1. W (110), bare, reaction Ta(NtBu)(NMe2)3 → C10H26N4Ta* + H* (by C-H scission; Ta(NtBu)(NMe2)3 = (tert-butylimido)tris(dimethylamido)tantalum) at a full inhibitor layer of aniline (bound by aniline → C6H6N* + ½ H2; 2.7 per nm²), 1.48 nm² cell: r2SCAN+rVV10 (remark: an unconfirmed saddle; the inhibitors move aside, over an unknown barrier) reacting C–H bond distance at the saddle point 1.87 Å, reacting H–W bond distance at the saddle point 1.89 Å, reacting C–W bond distance at the saddle point 3.13 Å
2. Ru (10-10), bare, reaction Ru(EtCp)2 → C14H17Ru* + H* (by C-H scission; Ru(EtCp)2 = bis(ethylcyclopentadienyl)ruthenium) at a full inhibitor layer of (dimethylamino)trimethylsilane (bound by SiMe3(NMe2) → SiC5H14N* + ½ H2; 2.2 per nm²), 0.92 nm² cell: r2SCAN+rVV10 (remark: r2SCAN+rVV10's magnetism here may be an artefact) reacting C–H bond distance at the saddle point 1.53 Å, reacting H–Ru bond distance at the saddle point 2.09 Å, reacting C–Ru bond distance at the saddle point 2.28 Å